{"compound": "Ba2 Pd1 Se1", "space_group": "R-3m, no. 166", "system": "(11-20) facet, 6.8 Å film", "method": "mBEEF", "computed band gap [eV]": 0.6}
{"compound": "Mn1 Ni6 Ta1", "space_group": "P4/mmm, no. 123", "method": "PBEsol+SOC", "computed band gap [eV]": 0.0}
{"compound": "Pd3Sn", "space_group": "I4/mmm", "system": "(100) surface, 6.1 Å film", "method": "HSEsol", "computed band gap [eV]": 0.0}
{"compound": "F1 I1 Pb1", "space_group": "P4/nmm, no. 129", "system": "isolated sheet, 2 layers", "method": "MS-PBEl", "computed band gap [eV]": 2.4}